[B2GP-PLYP-D3(BJ)//ωB97X-D3(BJ)] gaseous SeMe(NiPr2), name: (diisopropylamido)(methyl)selenium (remark: not checked against measurements; the ion is at best metastable): adiabatic ionization potential = 6.93 eV